{"compound": "rhombohedral B1 Ga1 Sb2", "space_group": "R3m", "system": "(11-20) slab, 8.0 Å thick layer", "method": "WC", "calculated band gap [eV]": 0.4}
{"compound": "orthorhombic As1 O5 V1", "space_group": "Pmn21", "method": "PBE+D3(BJ)", "energy of formation [eV per atom]": -1.6}
{"compound": "ilmenite-type ZnGeO3", "space_group": "R-3", "system": "B replacing Zn, 1 of 8 replaced", "method": "PET-OMat-S+D3(BJ) (machine-learned potential)", "substitution energy [eV]": 0.1}
{"compound": "orthorhombic Ga2 In2 P3 Sb1", "space_group": "Cmm2", "method": "PBE+D3", "highest zone-centre vibration of the computed cell [cm⁻¹]": 319.8}
{"compound": "hexagonal As1 Au1 K5 P1", "space_group": "P63mc", "method": "LDA", "lattice constant a [Å]": 5.517, "lattice constant c [Å]": 18.58}
{"compound": "cubic Cd1 Hg3 S4", "space_group": "P-43m", "method": "MACE-MPA-0 (machine-learned potential)", "energy of formation [eV per atom]": -0.3}
{"compound": "monoclinic Bi1 Na2 O4 Sb1", "space_group": "C2", "system": "(100) slab, 8.8 Å thick layer", "method": "PBE+D3", "remark": "doubtful: it includes the strain energy of another functional's geometry", "surface energy [J/m²]": 0.7}
{"compound": "cubic I1 K1", "space_group": "Fm-3m", "system": "(001) slab, 18.0 Å thick layer", "method": "PBEsol", "remark": "doubtful: it includes the strain energy of another functional's geometry", "surface energy [J/m²]": 0.1, "experimental value": "surface energy = 0.139 J/m² ((001) face, extrapolated to 0 K, cleavage or contact angle)"}
{"compound": "Li2GeTeO6", "space_group": "R3", "system": "neutral Te-on-Li antisite (3-fold site), 40-atom cell", "method": "PBE", "mean outward shift of the defect site's first shell of neighbours [Å]": 0.184, "largest shift of a host atom [Å]": 0.306}
{"compound": "orthorhombic Ge1 O4 Ti1", "space_group": "Cmmm", "system": "(010) slab, 16.3 Å thick layer", "method": "BLYP", "electron affinity [eV]": 6.3}
{"compound": "triclinic Cd1 Hg1 Mg6 O12 Zn4", "space_group": "P1", "method": "PBEsol", "volume [Å³ per atom]": 13}
{"compound": "hexagonal Ba1 Bi1 Li1", "space_group": "P-6m2", "system": "(11-20) slab, 4.9 Å thick layer", "method": "PBE+rVV10L", "remark": "doubtful: it includes the strain energy of another functional's geometry", "surface energy [J/m²]": 0.6}
{"compound": "tetragonal La1 Lu1 Na2 O4", "space_group": "I-4m2", "method": "PBE", "volume [Å³ per atom]": 15}
{"compound": "Zr2TiSSe5", "space_group": "Cm", "system": "sheet, 2 layers", "method": "LDA", "remark": "doubtful", "density of states within about 0.2 eV of the Fermi level [states/eV per atom]": 0.138}
{"compound": "MgZnTe2", "space_group": "R3m", "system": "(11-20) surface, 4.4 Å film", "method": "PBE0@PBE", "calculated smallest direct gap [eV]": 4.126}
{"compound": "orthorhombic Fe1 Ni3", "space_group": "Pmmn", "system": "(100) slab, 6.0 Å thick layer", "method": "PBEsol", "density of states within about 0.2 eV of the Fermi level [states/eV per atom]": 1.181, "spin polarisation near the Fermi level [%]": -70.08, "largest spin moment on one atom [μB]": 2.874}
{"compound": "rhombohedral Al2 As3 Ga2 Sb1", "space_group": "R3m", "system": "(11-20) slab, 10.4 Å thick layer", "method": "PBE0", "calculated smallest direct gap [eV]": 2.197}
{"compound": "WGeSi", "system": "(100) film, about 8 Å thick, with Pt for the outermost Ge", "method": "PBEsol", "calculated band gap [eV]": 0.0}
{"compound": "rhombohedral Cd1 F4 Sr1", "space_group": "R-3m", "method": "PBEsol", "remark": "doubtful", "hole mass (harmonic mean over directions) [m_e]": 4.085}
{"compound": "tetragonal Mg3 O4 Zn1", "space_group": "P4/mmm", "system": "Cu replacing Zn, 1 of 4 replaced", "method": "PBE", "lattice constant a [Å]": 3.024, "lattice constant c [Å]": 8.517, "mean distance from the doped site to its 6 nearest neighbours [Å]": 2.146, "change in volume per atom [%]": -0.103}
{"compound": "orthorhombic C1 Ge1 Si2", "space_group": "Pmn21", "system": "(100) slab, 8.5 Å thick layer", "method": "PET-OMat-S (machine-learned potential)", "surface energy [J/m²]": 1.0}
{"compound": "monoclinic Cd1 Hg3 Te6 Zn2", "space_group": "Cm", "system": "(010) slab, 20.1 Å thick layer", "method": "PBEsol", "surface energy [J/m²]": 0.2}
{"compound": "rhombohedral F1 P1 Pb2", "space_group": "R-3m", "system": "(11-20) slab, 6.2 Å thick layer", "method": "LDA", "remark": "doubtful: it includes the strain energy of another functional's geometry", "surface energy [J/m²]": 0.7}
{"compound": "Li3SbSe3", "space_group": "R-3", "method": "HSE03", "calculated band gap [eV]": 2.1}